Calculated properties

NbSSe in R3m (biaxial ε<sub>∥</sub> = +1.6%, (0001) plane) was studied in PBE+D3(BJ), where its cell length a equals 3.413 Å, its c-axis lattice parameter equals 18.03 Å, its ρ<sub>calc</sub> equals 5.586 g/cm³, its avg. NN distance r<sub>NN</sub> equals 2.518 Å, its shortest bond length from S to its first coordination sphere equals 2.468 Å and its maximum first-shell S–neighbour separation r<sub>max</sub> equals 2.468 Å. Within DFT-PBE, ordered Rb<sub>0.5</sub>K<sub>0.5</sub>Cl in P4/mmm is found to have a static dielectric constant κ of 9.5. Pb<sub>6</sub>S<sub>3</sub>SeTe<sub>2</sub> in C2/m ((100) biaxial strain, ε<sub>∥</sub> = +1%, ε<sub>⊥</sub> = 0) was studied in PET-OMAD-S (machine-learned potential), where its energy relative to the unstrained structure equals 1.947 meV/atom and its half-trace of the in-plane stress tensor (compression negative) equals 1.061 GPa. zinc-blende GaN in F-43m was studied in DFT-PBEsol, where its energy relative to wurtzite equals 5.48 meV/atom. Within PET-OMat-S (machine-learned potential), Co<sub>2</sub>PdSi<sub>6</sub> in P-3m1 is found to have a ΔE<sub>f</sub> of -0.38 eV per atom. Within DFT-PBE, ZrZn<sub>2</sub>In in P4/mmm is found to have a theoretical band gap of 0.00 eV. Within MACE-MPA-0 (machine-learned potential), Al2TaNbO8 in Immm (remark: without LO-TO splitting) is found to have a highest optical phonon frequency at Γ of 793 cm⁻¹. RbTe<sub>2</sub>O<sub>6</sub> in Fd-3m was studied in SevenNet-0 (machine-learned potential), where its ΔE<sub>f</sub> equals -1.22 eV per atom.